Simulation summary

Calculations on tetragonal La1 Pd9 Y2 in No. 123 with r²SCAN yield a ρλ product along the least favorable axis of 27.5 ×10⁻¹⁶ Ω m².